DFT results

When a Hf atom (in C2H10HfN3; bonded to 3 N, and to 3 N of the surface) of the adsorbed product of the step N-Hf(NH2)(NMe2)2* + NH3 → N-Hf(NH2)2(NMe2)* + HNMe2 (earlier: Hf(NMe2)4 binds at N-H and loses NMe2 as HNMe2, then NH3 replaces the grafted group's NMe2 with NH2, releasing HNMe2) on Si3N4(0001) (β phase, NH2: 6.0 nm⁻², NH: 6.0 nm⁻²) (θ = 0.67 nm⁻²) is calculated with HSE06 ΔSCF on r²SCAN+rVV10 geometries (remark: its lab check passed, but had no case like this; its calibration, in a metal, may not carry over; the product may have lower forms; less sure for a transition metal in a compound), the Hf 4f7/2 core-level binding energy (CLBE, from the surface's pre-adsorption vacuum level, aligned to one measured peak) is 19.15 eV.
We ran CCSD(T)//ωB97X-D3(BJ) on the gas-phase dissociative electron attachment e⁻ + MoMeCl → MoCl⁻ + CH3 (remark: not checked against measurements; a ground state's spin is unsure) and found that its thermochemical onset at 0 K is 1.08 eV.
We ran RPBE//PBE0-D3(BJ) on the gas-phase reaction AlH2Cl → AlH2 + Cl (remark: not checked against measurements) and found that its reaction enthalpy at 298 K is 466.3 kJ/mol.
We ran LAK on r²SCAN geometries on an O atom (bonded to 3 In and 1 Zn; 2.94 Å from the defect) at an O vacancy (charge 0; the missing O was bonded to 1 In, 1 Ga and 2 Zn; nearest metals In at 1.7 Å, Ga at 1.7 Å, Zn at 2.4 Å, Zn at 2.8 Å and In at 3.6 Å) in amorphous InGaZnO4 (remark: such values missed their lab check; a learned potential made the glass) and found that its NQCC C_Q for ¹⁷O is 1.25 MHz.